- LiFe4AlO8 (C2/m): r2SCAN+U ρ$_{calc}$ 4.55 g/cm^3
- hexagonal LaMgAg (P-62m): DFT (PBE) bulk modulus B$_{0}$ 48 GPa
- tetragonal Rb$_{2}$Te$_{2}$ (I4/mmm): r2SCAN+rVV10 ρ$_{calc}$ 4.46 g/cm^3, formation energy ΔE$_{cp}$ relative to the most competing phases 46 meV atom⁻¹, cohesive energy per atom 2.65 eV/atom
- ThFeAl (I41md): r2SCAN meta-GGA cell volume per atom 22.0 A^3/atom
- tetragonal Tl$_{6}$SCl$_{4}$ (P4/mnc): r2SCAN+rVV10 heat of formation -1.00 eV/atom [measured: Tl6SCl4 (phase not stated): formation enthalpy = -928.1 kJ/mol (298 K, EMF)]
- triclinic H$_{6}$P$_{3}$O$_{5}$Cl$_{3}$ (P1): r2SCAN+D3 cell volume per atom 14.9 A^3/atom
- rhombohedral AgIO$_{3}$ (R-3): r2SCAN meta-GGA ρ$_{calc}$ 5.73 g/cm^3, formation energy ΔE$_{cp}$ relative to the most competing phases 66 meV atom⁻¹, cohesive energy per atom 2.78 eV/atom [measured: AgIO3 (orthorhombic, Pca21): density = 5.89 g/cm³]
- rhombohedral CuFeF$_{6}$ (R-3): r2SCAN meta-GGA net spin moment 0.88 Bohr magnetons per atom